DFT results

According to LDA, CdHgZnS$_{3}$ in P3m1 has an E$_{form}$ of -0.57 eV/atom.
At the PBEsol level, Cr2TaNbC4 in Imma (Imma order with 46% unlike pairs) shows an E$_{form}$ of -0.23 eV/atom.
At the PBEsol level, IrGa$_{2}$ in C2/m shows an E$_{form}$ of -0.42 eV/atom.
At the N12 level, RbSnBi in P6$_{3}$mc shows an E$_{form}$ of -0.20 eV/atom.
At the HSE06 level, AlAsO4 in C2221 shows an E$_{form}$ of -2.12 eV/atom. Measurements on AlAsO4 (P3121) find a formation enthalpy of -1431.1 kJ/mol (298.15 K).
According to HSE06, HfTiFe$_{3}$Sb$_{2}$ in Cm (chemically ordered, Cm) has an E$_{form}$ of 0.01 eV/atom.
According to r2SCAN+rVV10, Hf$_{4}$WSe$_{6}$Te$_{4}$ in P3m1 has an E$_{form}$ of -1.05 eV/atom.
According to MS-B86bl, C28H10F8S4 in P21/c (remark: doubtful: it includes the strain energy of another functional's geometry) has an E$_{form}$ of -0.22 eV/atom.
According to r²SCAN, Ca$_{3}$Au$_{2}$Zn$_{2}$Sb$_{4}$ in P$\bar{3}$m1 has an E$_{form}$ of -0.75 eV/atom.
At the BLYP level, Co$_{7}$Ga in I4/mmm (remark: doubtful: it includes the strain energy of another functional's geometry) shows an E$_{form}$ of 0.07 eV/atom.
According to MACE-MPA-0 (machine-learned potential), Sc$_{3}$ZnN in Cmcm has an E$_{form}$ of -0.92 eV/atom.
According to HSE06, InNiGaF$_{6}$ in P312 has an E$_{form}$ of -2.45 eV/atom.
At the r2SCAN-L level, Mn$_{16}$SnGe in C2/m (remark: doubtful: it includes the strain energy of another functional's geometry) shows an E$_{form}$ of 0.17 eV/atom.
According to vdW-DF-cx, Li$_{2}$NiIn in F$\bar{4}$3m has an E$_{form}$ of -0.15 eV/atom.
According to LDA, HgV2O6 in Amm2 (remark: doubtful: it includes the strain energy of another functional's geometry) has an E$_{form}$ of -2.02 eV/atom.
At the LDA level, MgCu$_{3}$ in Pmmn (remark: doubtful: it includes the strain energy of another functional's geometry) shows an E$_{form}$ of -0.04 eV/atom.